{"compound": "RuO₂", "space_group": "No. 136", "system": "+5.4% shear deformation between [110] and [001]", "measured": "unstrained RuO2 (P42/mnm): plasma energy = 5.22 eV (Drude term of Drude-Lorentz fit, bulk)", "method": "r²SCAN", "intraband plasma frequency ωp (isotropic average) [eV]": 3.451, "ρ × λ (directional average) [10⁻¹⁶ Ω m²]": 13.45, "E_strain [meV/atom]": 11.57, "τ_shear [GPa]": 6.604}
{"compound": "La₃Te₂S", "space_group": "No. 164", "system": "at 4 gigapascals", "method": "r²SCAN", "remark": "doubtful: two programs disagree under PBEsol", "intraband plasma frequency ωp (isotropic average) [eV]": 3.922, "intraband plasma frequency ωp (E ∥ c) [eV]": 4.218}
{"compound": "ordered Hf₀.₅Ti₀.₅B₂", "space_group": "No. 191", "system": "1/1 SL", "method": "r²SCAN", "intraband plasma frequency ωp (isotropic average) [eV]": 4.149, "Drude ħω_p (ab-plane component) [eV]": 4.331, "intraband plasma frequency ωp (E ∥ c) [eV]": 3.757, "ρ × λ (directional average) [10⁻¹⁶ Ω m²]": 22.09, "ρ0λ within the basal plane [10⁻¹⁶ Ω m²]": 19.77, "(ρλ)_c [10⁻¹⁶ Ω m²]": 28.85}
{"compound": "ordered In₀.₅Al₀.₅Zn", "space_group": "No. 123", "method": "PBEsol", "intraband plasma frequency ωp (isotropic average) [eV]": 11.00, "Drude ħω_p (ab-plane component) [eV]": 11.49, "intraband plasma frequency ωp (E ∥ c) [eV]": 9.950, "ρ × λ (directional average) [10⁻¹⁶ Ω m²]": 6.325, "ρ0λ within the basal plane [10⁻¹⁶ Ω m²]": 5.780, "(ρλ)_c [10⁻¹⁶ Ω m²]": 7.794}
{"compound": "BaMg₂Si₂", "space_group": "No. 139", "method": "PBEsol", "remark": "doubtful: two programs disagree under PBEsol", "intraband plasma frequency ωp (isotropic average) [eV]": 2.481, "intraband plasma frequency ωp (E ∥ c) [eV]": 2.321, "(ρλ)_c [10⁻¹⁶ Ω m²]": 41.00}
{"compound": "SrGa₂Si₂", "space_group": "No. 164", "method": "PBEsol", "remark": "doubtful", "intraband plasma frequency ωp (isotropic average) [eV]": 3.151, "Drude ħω_p (ab-plane component) [eV]": 3.435}
{"compound": "CaRh3Sn2", "space_group": "P6mm", "method": "r²SCAN", "intraband plasma frequency ωp (isotropic average) [eV]": 5.184, "Drude ħω_p (ab-plane component) [eV]": 3.199, "intraband plasma frequency ωp (E ∥ c) [eV]": 7.756, "ρ × λ (directional average) [10⁻¹⁶ Ω m²]": 12.57, "ρ0λ within the basal plane [10⁻¹⁶ Ω m²]": 27.52, "(ρλ)_c [10⁻¹⁶ Ω m²]": 6.025}
{"compound": "LaGa₂Ge₂", "space_group": "No. 139", "method": "PBEsol", "intraband plasma frequency ωp (isotropic average) [eV]": 6.276, "Drude ħω_p (ab-plane component) [eV]": 7.400, "intraband plasma frequency ωp (E ∥ c) [eV]": 2.941, "ρ × λ (directional average) [10⁻¹⁶ Ω m²]": 12.30, "ρ0λ within the basal plane [10⁻¹⁶ Ω m²]": 9.327, "(ρλ)_c [10⁻¹⁶ Ω m²]": 34.02}